Computed values

1. ScSbTe3, atomically thin sheet: GGA-PBE electron affinity 4.79 eV
2. W3S5Se, sheet: GGA-PBE (remark: doubtful) electron affinity 3.70 eV
3. BiSbSTe2, atomically thin sheet: HSE (remark: doubtful) electron affinity 4.60 eV
4. HfZrSe4, sheet: r²SCAN electron affinity 5.09 eV
5. Ge2SeTe, sheet: r2SCAN+rVV10 electron affinity 3.60 eV
6. ordered W0.5Mo0.5S2, atomically thin sheet, uniaxial strain of +3% in the sheet plane, transverse to the shortest primitive vector, no Poisson relaxation: GGA-PBEsol electron affinity 4.27 eV
7. Hf3SnS8, atomically thin sheet: GGA-PBE electron affinity 6.54 eV
8. BiSbS3, sheet, +2.4% biaxial strain in its plane: HSE06@PBE (remark: doubtful) electron affinity 5.31 eV
9. MoSeTe, sheet: HSEsol (remark: doubtful) electron affinity 3.47 eV
10. SbNbC2, atomically thin sheet, uniaxial strain of +1.2% in the sheet plane, transverse to the shortest primitive vector: GGA-PBEsol (remark: doubtful) electron affinity 5.10 eV
11. SnSc2Se2Te2, atomically thin sheet: HSE (remark: doubtful) electron affinity 4.80 eV
12. InBiNb2S4Se4, sheet: GGA-PBEsol (remark: doubtful) electron affinity 5.32 eV
13. Ge2PBr, atomically thin sheet, in-plane strain: -1%, biaxial: GGA-PBEsol electron affinity 4.23 eV
14. MoS2, sheet: GGA-PBE electron affinity 4.25 eV
15. AlOCl, atomically thin sheet, with the lattice vectors of FeOCl: GGA-PBE electron affinity 2.30 eV
16. SnS2, atomically thin sheet, in-plane strain: +1.5%, biaxial: GGA-PBEsol electron affinity 5.28 eV
17. BiSbSe3, atomically thin sheet: HSE (remark: doubtful) electron affinity 4.78 eV
18. B2PN, sheet, -3% biaxial strain in its plane: WC electron affinity 3.06 eV
19. ordered Hf0.75Zr0.25Se1.75Te0.25, atomically thin sheet, in-plane strain: +1.2%, biaxial: GGA-PBE electron affinity 4.97 eV
20. H2MnO2, atomically thin sheet: PW91 electron affinity 1.18 eV
21. PtSnS4, atomically thin sheet: GGA-PBE electron affinity 4.86 eV
22. GaS, sheet: HSE electron affinity 3.52 eV
23. Sb2STe2, sheet, +2.4% biaxial strain in its plane: PBE0@PBE electron affinity 4.10 eV
24. P, atomically thin sheet: GGA-PBEsol electron affinity 4.23 eV
25. Zn3NiBr8, atomically thin sheet: HSE electron affinity 4.14 eV
26. CrBr3, atomically thin sheet, in-plane strain: +1%, biaxial: HSE electron affinity 4.72 eV
27. SnS, atomically thin sheet: GGA-PBE electron affinity 3.16 eV
28. ordered InSe0.75S0.25, atomically thin sheet: GGA-PBE (remark: doubtful) electron affinity 4.48 eV
29. GeS, atomically thin sheet: GGA-PBEsol electron affinity 3.31 eV
30. ZrSe2, sheet: LDA electron affinity 5.39 eV
31. ordered InSe0.5S0.5, atomically thin sheet: PBE+D3(BJ) (remark: doubtful) electron affinity 4.37 eV
32. Sb3GaSe2Te4, atomically thin sheet: HSE06@PBE electron affinity 4.20 eV